DFT results

We ran r2SCAN+rVV10 with HSE06 band edges on a native oxygen interstitial in divanadium pentoxide (Pnma, #62) (chemical potential limit: equilibrium with host decomposition phases) and found that its E_form at the VBM (q = +4) is -3.28 eV, its E_form at the VBM (q = +3) is -2.09 eV, its E_form at the VBM (q = +2) is -2.58 eV, its E_form at the VBM (q = +1) is -0.20 eV, its E_form at the VBM (q = 0) is 1.91 eV and its E_form at the VBM (q = -1) is 6.00 eV.
When Zr on Sc's site in CuScS2 (P3m1) (in the growth that favours it most) is calculated with r2SCAN with HSE06 band edges, the E_form at the VBM (q = +1) is -0.50 eV, the E_form at the VBM (q = 0) is 1.06 eV and the E_form at the VBM (q = -1) is 2.90 eV.
When a mercury antisite on the sulfur site in MgHg2S3 (Imm2, #44) (defect at 4d (0, 0.16, 0.25), synthesis conditions under which it forms most readily) is calculated with r2SCAN+rVV10 with HSE06 band edges (remark: From another starting structure this defect rearranged the whole cell, so a lower form exists, its energies are upper limits, and its levels may be wrong), the E_form at the VBM (q = +2) is -0.69 eV, the E_form at the VBM (q = 0) is 2.09 eV, the E_form at the VBM (q = -1) is 4.18 eV and the E_form at the VBM (q = -2) is 5.95 eV.
When arsenic-site oxygen in LaZn3As3 (Pnma, #62) (4c site at fractional coordinates (0.41, 0.25, 0.38), growth optimized for forming this defect) is calculated with r2SCAN with HSE06 band edges, the E_form at the VBM (q = +1) is 1.56 eV, the E_form at the VBM (q = 0) is 2.00 eV and the E_form at the VBM (q = -1) is 2.50 eV.
We ran r2SCAN+rVV10 with HSE06 band edges on a vacancy on the selenium sublattice in MgZnSe2 (Cm, #8) (lattice site 2a (0.93 0 0.32), growth environment most favourable for its incorporation) and found that its E_form at the VBM (q = +2) is -0.78 eV, its E_form at the VBM (q = +1) is 1.20 eV, its E_form at the VBM (q = 0) is 2.47 eV, its E_form at the VBM (q = -1) is 5.19 eV and its E_form at the VBM (q = -2) is 7.96 eV.
When a vacancy on the gallium sublattice in GaAl3N4 (Cm, #8) (in the growth environment that most promotes this defect) is calculated with r2SCAN with HSE06 band edges, the E_form at the VBM (q = +3) is 4.68 eV, the E_form at the VBM (q = +2) is 6.08 eV, the E_form at the VBM (q = 0) is 7.09 eV, the E_form at the VBM (q = -1) is 9.13 eV, the E_form at the VBM (q = -2) is 11.60 eV and the E_form at the VBM (q = -3) is 14.83 eV.
When phosphorus-site oxygen in BaCuSi2P3 (P21/m, #11) (defect at 4f (0.38, 0.55, 0.25), synthesis conditions under which it forms most readily) is calculated with r2SCAN with HSE06 band edges, the E_form at the VBM (q = +1) is 1.40 eV, the E_form at the VBM (q = 0) is 2.49 eV and the E_form at the VBM (q = -1) is 2.88 eV.
We ran r2SCAN+rVV10 with HSE06 band edges on a vacancy on the potassium sublattice in K2ThSeS2 (C2/m, #12) (lattice site 2a (0 0 0), growth environment most favourable for its incorporation) (remark: further charges may be stable) and found that its E_form at the VBM (q = +1) is 1.20 eV, its E_form at the VBM (q = 0) is 1.46 eV and its E_form at the VBM (q = -1) is 2.35 eV.
We ran r2SCAN with HSE06 band edges on As on Si's site in CdSiAsP (I212121) (in the growth that favours it most) and found that its E_form at the VBM (q = +1) is 0.22 eV, its E_form at the VBM (q = 0) is 1.45 eV and its E_form at the VBM (q = -1) is 2.99 eV.
We ran r2SCAN+rVV10 with HSE06 band edges on selenium-site phosphorus in Ba2TeSe2 (I4/mmm, #139) (in the growth environment that most promotes this defect) and found that its E_form at the VBM (q = +1) is 2.07 eV, its E_form at the VBM (q = 0) is 2.27 eV and its E_form at the VBM (q = -1) is 3.03 eV.
We ran r2SCAN with HSE06 band edges on a native copper interstitial in delafossite copper(I) gallium oxide (R-3m, #166) (in the growth environment that most promotes this defect) and found that its E_form at the VBM (q = +1) is 1.35 eV and its E_form at the VBM (q = 0) is 3.72 eV.
We ran r2SCAN+rVV10 with HSE06 band edges on selenium-site nitrogen in BiSb3Se6 (P21/m, #11) (lattice site 2e (0.61, 0.25, 0.44), growth environment where the defect forms most readily) and found that its E_form at the VBM (q = +1) is 3.31 eV, its E_form at the VBM (q = 0) is 2.85 eV and its E_form at the VBM (q = -1) is 2.85 eV.